First-principles data

[r2SCAN-D4//ωB97X-D3(BJ) (ωB97X-V for some structures)] reaction of W(CH₃O)Cl₅ with CH₃OH to form W(CH₃O)₂Cl₄ and HCl in the gas phase (remark: the same calculation in ωB97M-V missed its lab check on activation energies; part of the path wasn't followed, so the barrier may be higher): Δ‡H at 298 K (singlet PES, referenced to separated reactants) = 53.3 kJ/mol
[RPBE//rev-vdW-DF2] adsorbed CH₂OH on Mo(110) with preadsorbed I at 6.2 atoms/nm², slab cell with a surface area of 1.12 nm² (remark: the same calculation in rev-vdW-DF2 missed its lab check on clean surfaces): formation energy E_f with respect to gaseous CH₄, H₂O and H₂ = 2.50 eV, weakening of adsorption relative to the clean surface (positive if weaker) = 1.16 eV
[ωB97M(2) with measured sublimation enthalpies and rev-vdW-DF2's formation energy of the solid] reaction Ti(CH3CH(CH3)O)4(g) + Al(C2H5)3(g) → TiAl(s) + 15/4 CH3CH(CH3)OH(g) + 1/4 CH3CHCH2(g) + 23/8 C2H4(g) + 1/4 CO(g) (remark: the same calculation in ωB97M-V missed its lab check): enthalpy of reaction at 298 K = 6.11 eV
[PBEsol] a single Pb adatom on Ru(10-10): shortest adatom–Ru bond length at the saddle point of the hop with the lowest activation energy = 2.67 Å, height above the topmost atom of the clean surface at the saddle point of the lowest-barrier hop = 1.87 Å, net Bader charge at the saddle point of the lowest-energy hopping path = 0.31 e, absolute Hirshfeld spin moment of the adatom at the saddle point of the easiest hop = 0.00 Bohr magnetons
[r2SCAN] amorphous In-Zn-O with In:Zn = 1:1, O atom (bonded to 1 In and 3 Zn; 3.77 Å from the defect) at an O vacancy with one H 2.3 Å away (charge -1; as H on metal; the missing O was bonded to 1 In and 3 Zn; the metals nearest to the vacant site are In at 1.9 Å, Zn at 2.0 Å, Zn at 2.2 Å, Zn at 2.2 Å and In at 3.0 Å) (remark: not checked against measurements; a learned potential made the glass; it may ionize in a larger cell; metals trap two of the electrons, and in HSE06 such forms are almost never as stable as charge +1; without the cell's charged background, about 0.2 eV higher per unit of positive charge; with the core hole its sign may differ): initial-state ΔBE(O 1s) vs. the O mean in the defect-free film = -0.16 eV, initial-state O 1s core-level binding energy shift relative to the same atom in the defect-free structure = 0.03 eV
[HSE06 ΔSCF] SiO₂/Si(111) stack, Si atom (bonded to 3 O at 1.61 to 1.63 Å and 1 Si at 2.33 Å; 1.2 Å from the defect's centre; 2.3 Å into the amorphous SiO2 from the interface) at an O vacancy (charge 0; 2.5 Å into the amorphous SiO2 from the interface) in a stack (remark: atoms' shifts narrowly missed their lab check; one small model of the interface; the frozen core made Si's shifts 12% too large in test molecules): defect-induced shift in the Si 2p binding energy of the same atom = -0.69 eV
[HSE06] α-As2Te3 (C2/m), interstitial Fe (remark: this charge state isn't settled): dNN(Fe–Te) at q = +2 = 2.61 Å, dNN(Fe–As) at q = +1 = 2.43 Å, dNN(Fe–As) at q = -2 = 2.38 Å
[r2SCAN on HSE06 geometries] 4H-SiC, Sc(Si)–Be(Si), 4H polytype, charge -2, spin 1/2, on the hexagonal site of Si and the quasi-cubic site of Si, about Cs symmetry, nucleus: C with 4 Si at 1.86 to 1.91 Å, 2.81 Å from the atom with the most spin, mean of 2 alike (remark: in a test radical the isotropic part was over 25% off the all-electron value): isotropic ¹³C hyperfine coupling constant = 19.5 MHz, dipolar ¹³C hyperfine coupling constant T (A∥ = a_iso + 2T) = 5.05 MHz
[PBEsol] bare wurtzite-type ZnO(10-10), band of the symmetric Mo-O stretch of O bonded to Mo and three Zn (mixed with the Zn-O stretch of O bonded to Mo and three Zn; one mode per cell) at the reacting site after the step MoO2Cl2 → MoO2Cl* + Cl*, 1.3 nm² per periodic cell (remark: not checked against measurements; the product may have lower forms; rough, from few k-points): in-plane IR intensity per cell (x + y) = 470 km/mol
[RPBE] Ru substituting for Co at the coincidence interface of B20 CoSi(001) with Ti-terminated TiN(111), one solute atom per 1.15 nm², matched at 6:15 surface cells, rotated by 0°, TiN strained by 1.5% and -2.4% (remark: the same calculation in r2SCAN missed its lab check; an idealized interface, with no sites tried inside the TiN; the interface was relaxed in a higher electronic state; the conductor would break within itself first): Rice-Wang change in work of separation per solute atom, solute on the CoSi fracture surface (negative if embrittling) = 0.29 eV
[DD-r2SCAN] ordered Hf₀.₅Zr₀.₅O₂ (Pc), V(Zr)–Ta(Hf), atomically ordered alloy, global-minimum geometry for each charge state q (remark: the supercell may bias an open shell's anisotropy; not checked against measurements): minimum principal component of the elastic dipole tensor, charge state -4, Fermi level at the valence band maximum (positive for expansion) = 1.7 eV, middle eigenvalue of the elastic dipole tensor, charge state -4, EF at the valence band maximum (positive for lattice expansion) = 17.3 eV, highest elastic dipole principal value for the defect with charge -4, Fermi level at the top of the valence band (expansion positive) = 19.6 eV
[r2SCAN+rVV10//rev-vdW-DF2] elementary step CH₃CO* + * → CH₃* + CO* on Rh(100) (remark: not checked against measurements): surface reaction energy ΔE, each adsorbate in its own cell = -0.20 eV
[r2SCAN] polar orthorhombic (Pca21) ZrO2 with Lu on 6.25% of the cation sites and compensating vacancies on 1.56% of the O sites, (001) film at -2% biaxial strain, one quasi-random Zr30Lu2O63 cell, lowest unconstrained path found for polarization reversal in 32 formula units (remark: not checked against measurements): activation barrier for ferroelectric switching = 26.2 meV per formula unit
[PBEsol on r2SCAN+rVV10 geometries] ferroelectric Pca2_1 Hf₀.₅Zr₀.₅O₂(001) film sandwiched between Ta-terminated TaN(111) electrodes under short-circuit conditions, cation-ordered monodomain film of 10 cation layers, rocksalt TaN electrodes strained to the film lattice, sharp interfaces, P relative to cubic fluorite (remark: the same calculation in HSE06 missed its lab check; an electrode reconstructed): n-type SBH (polarization away from the interface) = 0.85 eV, electron barrier Φe at the interface with positive bound polarization charge = 1.56 eV, p-type SBH (polarization away from the interface) = 3.20 eV, EF − EV at the interface that the polarisation points towards = 2.49 eV
[LDA] 2D Ga₂Se₃ monolayer of the α-In₂Se₃ structure type, at -4% biaxial strain, in a form with sixfold metals and the middle anion off-centre, on the polar form's lattice (remark: not checked against measurements; the gap closes away from the polar form, so it's sensitive to the k-mesh): energy relative to the polar phase = 33.94 meV per 5-atom cell
[r2SCAN] monoclinic HfO₂ (P2₁/c), V(O)–Ba(Hf), 3-coordinate O site, mean O–Hf bond length 2.08 Å, spin-only moments 1 μB (charge -1) and 0 μB (charge -2) (remark: such values missed their lab check): ΔE_rel at q = -1, initial geometry q = -2 = 0.87 eV, electron–phonon coupling strength (Huang–Rhys factor) in charge state -1, from the geometry of charge state -2 = 26, effective harmonic phonon energy of the q = -1 potential energy curve in the -1/-2 configuration coordinate diagram = 26 meV, ΔE_rel at q = -2, initial geometry q = -1 = 0.76 eV, electron–phonon coupling strength (Huang–Rhys factor) in charge state -2, from the geometry of charge state -1 = 23, effective harmonic phonon energy of the q = -2 potential energy curve in the -1/-2 configuration coordinate diagram = 24 meV
[DLPNO-CCSD(T)/CBS//B3LYP-D4 plus ωB97M-V/SMD solvation] F⁻-assisted aqueous-phase H₂O₂ oxidation of Si-H in SiH₃-H, extra explicit H2O: 3, etchant: 1 M and preassociated, oxidation: multistep (remark: this method missed its lab check; the change with temperature is unreliable): per-bond log10 TST rate (rate in s⁻¹) for 1 M preassociated etchant at T = 80 °C = -5.7
[ωB97M-V/SMD//B3LYP-D4] Si(NH₂)₂–NH linkage (Si–N) in the cyclic silicon nitride cluster Si(NH₂)₂NH(SiH₂NH)₃ cleaved by water in aqueous solution, associative pathway in pure water, 3 extra explicit H2O (remark: this method missed its lab check; ωB97M-V's Si-N barriers are far below those from measured etch rates): Gibbs energy of activation at 25 °C taken as the largest increase from the reactants or any preceding minimum = 85.1 kJ/mol, per-bond log10 TST rate (rate in s⁻¹) in water alone at T = 25 °C = -2.1
[LAK on r2SCAN geometries] amorphous In-Ga-O with In:Ga = 1:5, O atom (bonded to 1 In and 2 Ga; 2.72 Å from the defect) at interstitial H (charge -1; as H on metal; nearest metals Ga at 1.6 Å, In at 2.3 Å, Ga at 3.0 Å, In at 3.1 Å and Ga at 3.2 Å) (remark: such values missed their lab check; a learned potential made the glass; usually not the lowest form at this charge): electric quadrupole coupling constant C_Q of the O-17 nucleus = 5.34 MHz
[HSE06 ΔSCF] Si₄O₅N₂/Si(001) stack, N atom (bonded to 2 Si at 1.61 Å with an angle of 157°; 3.7 Å from the defect's centre; 1.7 Å into the amorphous Si4O5N2 from the interface) at an N vacancy (charge -1; 1.6 Å into the amorphous Si4O5N2 from the interface) in a stack (remark: atoms' shifts narrowly missed their lab check; one small model of the interface): defect-induced shift in the N 1s binding energy of the same atom = -3.45 eV
[HSE06 ΔSCF on r2SCAN+rVV10 geometries] OH-terminated amorphous InGaZnO₄ (6.9 OH nm⁻²), N atom (in C4H12N2Zr; bonded to 2 C and Zr, and to Ga of the surface) of the adsorbed product of the step O-H* + O-Zr(NMe2)3* → (O)2Zr(NMe2)2* + HNMe2 (earlier: Zr(NMe2)4 binds at O-H and loses NMe2 as HNMe2), adsorbed at a surface density of 0.86 × 10¹⁴ per cm² (remark: its lab check passed, but had no case like this; one small patch, and a learned potential made the glass; the surface is metastable, as it has a lower form; the product may have lower forms): N 1s core-level binding energy (CLBE, from the surface's pre-adsorption vacuum level, aligned to one measured peak) = 403.27 eV
[DD-PBE0 on HSE06 geometries] α-Al₂O₃, Mn(Al), charge 0, spin 2, about C1 symmetry, nucleus: Mn with 6 O at 1.88 to 2.08 Å, part of the defect and with the most spin (remark: transition-metal guests' couplings missed their lab check; the orbital term is left out, and may be large): A_iso(⁵⁵Mn) = -151 MHz, ⁵⁵Mn anisotropic hyperfine coupling b (A∥ = a + 2b) = -35.2 MHz
[r2SCAN molecular dynamics] Se2 W1, knocked-on tungsten atom, 2H, bonded to 6 Se, 150-atom periodic cell, 0 K, lattice optimised with r2SCAN+rVV10, four-index PKA direction [-0.32 1 -0.68 -0.47], 16° from the closest bond, path 0.7 Å from the Se atom lying 2.4 Å ahead (remark: not checked against measurements; the damage lies in a narrow window, as a stronger kick left none; from the kinematics of one head-on collision with a free atom): minimum hydrogen ion kinetic energy to reach the recoil threshold for any stable defect = 1310 eV, minimum helium ion kinetic energy to reach the recoil threshold for any stable defect = 340 eV, minimum boron ion kinetic energy to reach the recoil threshold for any stable defect = 135 eV, minimum fluorine ion kinetic energy to reach the recoil threshold for any stable defect = 83.6 eV, minimum argon ion kinetic energy to reach the recoil threshold for any stable defect = 48.4 eV, minimum arsenic ion kinetic energy to reach the recoil threshold for any stable defect = 34.5 eV
[rev-vdW-DF2] MgO(100), clean surface, band of the antisymmetric deformation of CH3 bonded to Si (mixed with the antisymmetric deformation of CH3 bonded to N; 3 modes per cell) at the reacting site after the step SiMe3(NMe2) → SiMe3* + NMe2*, 1.4 nm² per periodic cell (remark: not checked against measurements; the product may have lower forms): integrated IR absorption intensity per cell, polarised along the surface normal = 4.6 km/mol
[optB86b-vdW] a bilayer of ZrSSe (S-Zr-Se from the bottom) sliding from AbC AbC to AbC BcA stacking, sites lettered from the bottom, anions in capitals (remark: not checked against measurements): a (constrained to the monolayer lattice constant aML) = 3.708 Å, Δ(V_vac,top − V_vac,bottom) = -55.2 mV, switchable 2D polarization (half the absolute change in out-of-plane dipole moment per unit area) = 0.244 pC/m
[r2SCAN on HSE06 geometries] O4 Si1 Zr1 (I4₁/amd), La(Zr)–La(Zr), +2 charge state, S = 2, near-C2 symmetry (remark: the defect's images may have set the spin's place): net spin magnetization summed over all La sites = 0.03 electrons, net spin magnetization summed over all O sites = 4.12 electrons, net spin magnetization summed over all Si sites = -0.06 electrons, net spin magnetization summed over all Zr sites = -0.08 electrons
[PBEsol] osmium adatom on palladium (100) (remark: the same calculation in r2SCAN+rVV10 missed its lab check on barriers; the adatom is metastable, as it's lower once it enters or rearranges the surface): adatom migration barrier for hopping in the most favorable direction = 1.535 eV, adatom–surface atom exchange barrier, Eex = 0.149 eV
[LAK on r2SCAN geometries] amorphous Ga-Zn-O with Ga:Zn = 1:1, Zn atom (bonded to 4 O; 3.92 Å from the defect) at an O vacancy (charge 0; the missing O was bonded to 2 Ga and 1 Zn; nearest metals Ga at 1.7 Å, Zn at 1.9 Å, Ga at 2.9 Å, Ga at 3.0 Å and Ga at 3.6 Å) (remark: such values missed their lab check; a learned potential made the glass; includes a lasting rearrangement of the glass): C_Q(⁶⁷Zn) = 15.4 MHz
[HISS + one-dimensional multiphonon theory with HSE06 coupling] sinoite (Si₂N₂O), Mn(Si), net magnetization 3 μB (q = 0), 4 μB (q = -1) (remark: other routes probably dominate; such values missed their lab check badly, and real capture can be far faster): direct multiphonon-emission cross section for valence-band hole capture at 300 K, q = -1 = 1.4e-16 cm²
[rev-vdW-DF2] Ta(CH₃OH)(CH₃O)₂(NH₂)* dissociation into Ta(CH₃O)₂(NH₂)* + CH₃OH* on the nitrogen-terminated (10-11) surface of ε-TaN: transition-state Ta–O bond length for the bond being broken = 3.21 Å, abs(ν_imag) at the TS, rigid slab = 54 cm-1, transition-state net Bader charge of the adsorbate = 0.02 e, ZPE(TS) − ZPE(reactant state) = -0.06 eV
[optB88-vdW on rev-vdW-DF2 geometries] bare tetragonal SrTiO3(001), SrO-ended, ordered monolayer of the sulfonic acid C6H6O3S (R-SO3H → RSO3* + H*, R = phenyl, H* on a surface anion), 3.3 × 10¹⁴ molecules/cm², 1 per cell (remark: not checked against measurements): reaction energy per molecule relative to the uncoated surface and gas-phase molecules (negative = favorable) = -3.39 eV
[HSE06] cubic CdTe, Oᵢ migration, path: the lowest for long-range travel, charge 0 (remark: a rival form or path lies close; not checked against measurements): ΔP_min, lowest principal value of the transition-state elastic dipole tensor less the orientational average of the ground-state one (P > 0 for expansion) = -2.8 eV, ΔP2 (ΔP1 ≤ ΔP2 ≤ ΔP3), principal values of the saddle-point elastic dipole minus the orientation-averaged ground-state dipole, positive = expansive = -1.2 eV, ΔP_max, largest principal elastic dipole of the transition state after subtracting the orientation-averaged ground-state dipole (positive for dilatation of the crystal) = 0.6 eV